Simulation summary

When LiH [Fm-3m] is calculated with PBEsol, with HSE06's band energies, the hole momentum relaxation time is 58 fs, the hole mobility μ$_{h}$ along the most favorable axis, calculated with full matrix elements is 200 cm2/V·s, the hole density-of-states effective mass (HSE06 bands) is 2.74 mₑ, the hole weighted mobility μ$_{w}$ (mobility × DOS mass^(3/2)) is 920 cm2/V·s and the proportion of the resistance to hole transport caused by acoustic modes is 45 %.